{"compound": "KRbLaYS4", "space_group": "#10", "method": "r²SCAN+rVV10", "harmonic average of the effective mass of holes over crystal directions [m_e]": 0.699}